When gaseous FeH(CO)2 (name: dicarbonylhydridoiron) is calculated with ωB97X-D3(BJ) (remark: a ground state's spin is unsure), the Fe–H distance is 1.636 angstrom, the shortest Fe–C bond length (central atom to ligand) is 1.922 angstrom, the largest Fe–C separation between centre and ligand is 1.959 angstrom, the θ_C-Fe-C is 112 degrees, the smallest angle between Fe–C and Fe–H bonds at the same Fe atom is 105 degrees and the largest angle subtended at Fe by C and H is 143 degrees.
When gaseous FeH(CO)4⁺ (singlet, cation of: tetracarbonylhydridoiron) is calculated with ωB97X-D3(BJ), the Fe–H distance is 1.495 angstrom, the shortest Fe–C bond length (central atom to ligand) is 1.818 angstrom, the largest Fe–C separation between centre and ligand is 1.934 angstrom, the smallest C–Fe–C bond angle is 91 degrees, the largest carbon–iron–carbon bond angle is 162 degrees and the smallest angle between Fe–C and Fe–H bonds at the same Fe atom is 81 degrees.